Computed values

optB86b-vdW run on BaLaAl2O6 (space group Fm-3m), K incorporated on the La sublattice (K_La), 1 in 4 (remark: doubtful: it includes the strain energy of another functional's geometry) finished: ΔE_sub = 7.8 eV
HSE06 run on Sn4BiTe5 (space group I4/m), (110) surface, 7.0 Å film (remark: doubtful) finished: workfunction = 3.8 eV
r2SCAN+D3(BJ) run on 4Hc-TaSe2, Te incorporated on the Se sublattice (Te_Se) (site 2 of 4), 1 in 24 finished: ΔE_sub = 0.9 eV
r2SCANh run on ZnS (space group Cm) finished: calculated widest band gap in the vicinity of the Fermi level = 3.567 eV, calculated ε(lowest unoccupied) − ε(highest occupied) = 3.567 eV; vs expt.: ZnS (phase not stated): band gap 3.54 eV (bulk)
PBEsol run on perovskite YFeO3, (001) facet, 10.3 Å film finished: workfunction = 4.1 eV
optB88-vdW run on SrGa5 (space group P6/mmm) (remark: doubtful: it includes the strain energy of another functional's geometry) finished: ΔH_f = -0.3 eV atom⁻¹
WC run on WCr8 (space group I4/mmm), (110) facet, 6.1 Å film (remark: doubtful: it includes the strain energy of another functional's geometry) finished: surface energy γ = 3.8 J/m^2
LDA run on RbZnI3 (space group C2/m), (001) surface, 5.8 Å film finished: electron affinity (EA) = 2.2 eV
SCAN+rVV10 run on Sr4Fe4O11 (space group Cmmm), S substituting for O (site 1 of 3), 1 in 22 (remark: not the ground state) finished: DOS within ~0.4 eV of E_F = 0.147 states/eV per atom, spin polarization P close to the Fermi level = -48.71 %, net spin magnetisation per cell = 33.55 μB, maximum local spin moment = 3.971 μB
r²SCAN run on YPt3P (space group I4mm), (100) surface, 4.0 Å film finished: calculated VBM–CBM gap = 0.0 eV
PBEsol run on NaLuPd6O8 (space group Pm-3), neutral Na antisite on the Pd site (Na_Pd), 32-atom cell (remark: doubtful) finished: net spin magnetisation per cell = 0.257 μB, maximum local spin moment = 0.029 μB
r2SCAN+SOC run on SnGe5Si8 (space group Cm), neutral Si vacancy (site 5 of 8), 28-atom cell, from the pure elements (remark: doubtful: it includes the strain energy of another functional's geometry) finished: energy of formation = 2.0 eV
DD-PBE0 run on Hf2CN4 (space group P-3m1) finished: calculated widest band gap in the vicinity of the Fermi level = 3.647 eV, calculated ε(lowest unoccupied) − ε(highest occupied) = 3.647 eV
HSEsol run on Na4TcO5 (space group I4) finished: DOS within ~0.4 eV of E_F = 0.280 states/eV per atom
optPBE-vdW run on MnRh2Ga (space group Fm-3m), Co incorporated on the Mn sublattice (Co_Mn), 1 in 8 (remark: doubtful: it includes the strain energy of another functional's geometry) finished: ΔE_sub = 0.9 eV
PBEsol run on FePt2Ni8, (100)-oriented film, about 12 Å thick (on the ordered crystal's own axes), with Mn for the outermost Pt finished: total magnetic moment per atom = 1.1 μ_B/atom